vdW-DF2 gives TaMo2Se3S3 (Cm) (remark: doubtful: it includes the strain energy of another functional's geometry) a TaMo2Se6–TaMo2S6 mixing energy (Cm endmembers as reference) of 0.252 meV atom⁻¹.